Computed values

trigonal Rh₃Zn₂Sb in P3̄m1
functional: SevenNet-l3i5 (machine-learned potential)
remark: without LO-TO splitting
highest zone-center phonon: 173 cm⁻¹

trigonal MgBe₇S₅Se₃ in P3m1
functional: r2SCAN+SOC
formation energy: -1.13 eV per atom